Simulation summary

| formula | symmetry | case | functional | electronic density of states near the Fermi level (within about 0.4 eV) [states/eV per atom] |
|---|---|---|---|---|
| Zr2ZnSi | Amm2 | neutral Si vacancy, 28-atom cell | DFT (PBEsol) | 0.790 |